Crystal & Space group & Functional & Remark & ω$_{max}$(Γ) [cm-1] \\
\hline
VNb & Fd-3m & DFT (LDA) & without LO-TO splitting & 245 \\
K$_{2}$SnBr$_{4}$ & C2/m, #12 & rev-vdW-DF2 & doubtful: it relaxed to a cell whose proportions differ from the given one's by over 8%; without LO-TO splitting & 136 \\